First-principles data

With r2SCAN meta-GGA, we obtain for NaNCO (R3m) a mean electron effective mass of 0.63 m_e. Calculations on ordered Mg0.5Zn0.5Se (R3m) with r²SCAN+D3(BJ) yield a mean electron effective mass of 0.16 m_e.